First-principles data

DFT-PBEsol predicts that a single In adatom at a type-A step edge (square microfacet) of Os(0001) (remark: the same calculation in r2SCAN+rVV10 missed its lab check on barriers) has an activation energy for adatom hopping on the upper terrace of 0.060 eV, a hop barrier for an adatom attached at the step's foot, moving along the step of 0.481 eV, a downhill hopping barrier across the step, from the upper edge of 0.006 eV and a step-edge (Ehrlich–Schwoebel) barrier for interlayer hopping, descent saddle minus terrace saddle of 0.063 eV.

ωB97M-V//ωB97X-D3(BJ) predicts that the gas-phase ligand exchange Ti(N(CH3)2)3Cp + AlCl3 → Ti(N(CH3)2)2CpCl + Al(N(CH3)2)Cl2 has a quantum tunnelling correction factor at 100 °C from the Eckart model for the highest transition state of 1, a quantum tunnelling correction factor at 200 °C from the Eckart model for the highest transition state of 1, a quantum tunnelling correction factor at 300 °C from the Eckart model for the highest transition state of 1 and a quantum tunnelling correction factor at 400 °C from the Eckart model for the highest transition state of 1.